DFT results

At the r²SCAN with semicore states level, a Zn atom (bonded to 4 O at 1.89 to 2.03 Å) in amorphous InGaZnO4 (cooled at 270 K/ps) (defect-free, quenched sample 6) (remark: such values missed their lab check; a learned potential made the glass) shows a ⁶⁷Zn quadrupole coupling C_Q (eQV_zz/h) of -21.2 MHz.